At the HSE06 level, Cd4TeSe2S (P-42m) (remark: doubtful: it includes the strain energy of another functional's geometry) shows an energy of mixing from Cd4Se3S and Cd4Te3S in the P-43m structure of 8.660 meV/atom.